Calculated properties

With r2SCAN meta-GGA, we obtain for the point defect Sr_{Na}^{×} in NaO6RuSr2 (P2_1/c, monoclinic) (calculated in a cell of 40 atoms) a net spin moment of the cell of 5 μB and a largest spin moment on one atom of 0.801 μB.
With r2SCAN meta-GGA, we obtain for BeMgP4Pb2 (I-4, tetragonal) a computed band gap of 0.5 eV.
Calculations on the point defect Be_{Si} (site 2 of 2) in β-iron disilicide (1-in-16 replacement) with DFT (PBEsol) (remark: doubtful: the moment doesn't fit the electron count, so bands are partly filled on this k-mesh) yield a net spin moment of the cell of 1.615 μB and a largest spin moment on one atom of 0.515 μB.
With HSE03, we obtain for the (100) surface of Zn2Ga2Al3 (C2/m) (22.8 Å film) (remark: doubtful: it includes the strain energy of another functional's geometry) a surface energy of 0.8 J/m2.
Calculations on the point defect O_{N} (next to 1 Al, 2 Ga and 1 In) in ordered In0.125Ga0.625Al0.25N (C222, orthorhombic) (1-in-16 replacement) with DFT (PBEsol) yield a substitution energy of -1.1 eV.
Calculations on the Br4Cl2MnTl2 (101) surface (I4/mmm, tetragonal) (5.7 Å thick layer) with DFT (PBEsol) yield a net magnetic moment of 0.3 μB/atom.
Calculations on the point defect Hg_{Ga} in ordered Ga0.25Al0.75As0.5Sb0.5 (P3m1, trigonal) (1-in-4 replacement) with DFT-LDA (remark: doubtful: it includes the strain energy of another functional's geometry) yield a substitution energy of 0.8 eV.
Calculations on the point defect Ir_{Pt} in Fe2Pt (Fd-3m, cubic) (1-in-8 replacement) with DFT (PBEsol) yield a substitution energy of 0.4 eV.